Simulation summary

Within r2SCAN+rVV10, the band of the Hf-O stretch of O bonded to two Al and Hf (mixed with the Al-O stretch of O bonded to two Al and Hf; one mode per cell) at the reacting site after the step O-H* + HfI4 → O-HfI3* + HI on (0001)-oriented α-Al2O3 with a hydroxylated surface (15.3 bridging OH sites/nm²) (computational cell 1.4 nm² in area) (remark: such values missed their lab check in r2SCAN+rVV10; the product may have lower forms) is found to have a harmonic wavenumber of 771 cm-1 and a harmonic wavenumber with D in place of H of 769 cm-1.
Within r2SCAN+rVV10, the band of the Hf-Cl stretch of Cl bonded to Hf (the lower in wavenumber of 2 such; one mode per cell) at the reacting site after the step O-HfCl3* + H2O → O-HfCl2(OH)* + HCl (earlier: HfCl4 binds at O-H and loses Cl as HCl) on a-HfO2 terminated by OH at an areal density of 6.7 nm⁻² (computational cell 1.2 nm² in area) (remark: such values missed their lab check in r2SCAN+rVV10; one small patch, and a learned potential made the glass; the product may have lower forms; less sure, as it couples to atoms that were held) is found to have a harmonic wavenumber of 313 cm-1 and a harmonic wavenumber with D in place of H of 312 cm-1.